| crystal | symmetry | case | functional | remark | electron effective mass m* [m₀] | observed |
|---|---|---|---|---|---|---|
| CsTlLi₂Br₄ | No. 121 | - | HSEsol | doubtful | 0.51 | - |
| HgGaAlSe₃Te | No. 1 | - | N12 | - | 0.14 | - |
| C4H8N12O6 | P21/c | - | HSEsol+SOC | - | 3.10 | - |
| Au₂HgSiSeTe₃ | No. 1 | - | vdW-DF-cx | doubtful: the gap is so narrow that the bands may be inverted | 0.39 | - |
| Cd5ZnSSe5 | P3m1 | -1% biaxial strain in the (0001) plane | HSE | - | 0.13 | - |
| orthorhombic tridymite (silica) | No. 20 | ε_[100] = -1%, uniaxial | MS-B86bl | - | 0.56 | SiO2 (amorphous): electron mass = 0.5 m_e (film, tunnelling effective mass, thermally grown thin oxide, Fowler-Nordheim tunnelling) |
| Cs₃Na₆SbAs₂O₁₂ | No. 23 | - | GGA-PBEsol | - | 0.50 | - |
| CsCrS₂O₈ | No. 147 | - | PBEsol+U | doubtful | 6.63 | - |